Calculated properties

compound & case & method & average two-dimensional elastic modulus E$_{2D}$ [N/m] \\
\hline
MoSe2 & sheet & revPBE & 96.11 \\
CdSe & sheet & PET-OMAD-S (machine-learned potential) & 25.19 \\
GaOCl (gallium oxide chloride) & freestanding sheet & PBE & 90.90 \\
NbS$_{2}$I$_{2}$ & freestanding sheet & r²SCAN & 41.75 \\